Calculated properties

PuTh2Se3 in P-3m1 was studied in r2SCAN+rVV10, where its selenium 4p occupation number per atom equals 4.2 and its centroid of the occupied Se 4p PDOS (EF = 0) equals -4.90 eV.
C5H3Ag2N3O5 in P2_1/c was studied in r2SCAN+rVV10, where its silver 4d occupation number per atom equals 9.9, its occupied Ag 4d band center relative to the valence band maximum equals -1.91 eV, its carbon 2p occupation number per atom equals 2.2, its occupied C 2p band center relative to the valence band maximum equals -6.05 eV, its oxygen 2p occupation number per atom equals 4.6 and its occupied O 2p band center relative to the valence band maximum equals -4.25 eV.
Sr3Hg2 in P4/mbm was studied in DFT (r2SCAN), where its mercury 5d occupation number per atom equals 10 and its centroid of the occupied Hg 5d PDOS (EF = 0) equals -7.66 eV.
Within DFT (r2SCAN), Al2Ir2Sr in P4/nmm is found to have an iridium 5d occupation number per atom of 8.4, a centroid of the occupied Ir 5d PDOS (EF = 0) of -2.51 eV, an aluminum 3p occupation number per atom of 2.1 and a centroid of the occupied Al 3p PDOS (EF = 0) of -3.32 eV.
W2Ag3Na3O6F6 in R-3 was studied in DFT (r2SCAN), where its fluorine 2p occupation number per atom equals 5.7 and its occupied F 2p band center relative to the valence band maximum equals -4.39 eV.
Within DFT (r2SCAN), Ir4ZrHf2Mg in R-3m is found to have a hafnium 5d occupation number per atom of 3.0, a centroid of the occupied Hf 5d PDOS (EF = 0) of -3.77 eV, a zirconium 4d occupation number per atom of 3.0, a centroid of the occupied Zr 4d PDOS (EF = 0) of -3.98 eV, an iridium 5d occupation number per atom of 8.1 and a centroid of the occupied Ir 5d PDOS (EF = 0) of -3.58 eV.
Within DFT (r2SCAN), In5Pd3Sc2 in Cmc2_1 is found to have a scandium 3d occupation number per atom of 1.7, a centroid of the occupied Sc 3d PDOS (EF = 0) of -1.74 eV, a palladium 4d occupation number per atom of 9.3, a centroid of the occupied Pd 4d PDOS (EF = 0) of -3.44 eV, an indium 5s occupation number per atom of 1.1 and a centroid of the occupied In 5s PDOS (EF = 0) of -5.91 eV.
InPdNaF6 in P-31c was studied in DFT (r2SCAN), where its palladium 4d occupation number per atom equals 8.3, its occupied Pd 4d band center relative to the valence band maximum equals -1.43 eV, its indium 5s occupation number per atom equals 0.4, its occupied In 5s band center relative to the valence band maximum equals -5.84 eV, its indium 5p occupation number per atom equals 0.5 and its occupied In 5p band center relative to the valence band maximum equals -4.35 eV.
Within r2SCAN+rVV10, C16H16FN3O4 in P-1 is found to have a nitrogen 2p occupation number per atom of 3.8, an occupied N 2p band center relative to the valence band maximum of -4.60 eV, a fluorine 2p occupation number per atom of 5.3 and an occupied F 2p band center relative to the valence band maximum of -6.32 eV.
NH4SbO2 in P21/c was studied in r2SCAN+rVV10, where its antimony 5p occupation number per atom equals 1.7, its occupied Sb 5p band center relative to the valence band maximum equals -2.98 eV, its oxygen 2p occupation number per atom equals 5.0 and its occupied O 2p band center relative to the valence band maximum equals -2.36 eV.
Within DFT (r2SCAN), Ag4RuLa5 in P4/mmm is found to have a silver 4d occupation number per atom of 9.7 and a centroid of the occupied Ag 4d PDOS (EF = 0) of -5.09 eV.
Within r2SCAN+rVV10, ordered Cs0.5Li0.5LaTe2 in Cmcm is found to have a cesium 5p occupation number per atom of 6.0, an occupied Cs 5p band center relative to the valence band maximum of -7.77 eV, a lanthanum 5d occupation number per atom of 1.8, a lanthanum 4f occupation number per atom of 0.2, an occupied La 4f band center relative to the valence band maximum of -0.75 eV and a tellurium 5s occupation number per atom of 1.7.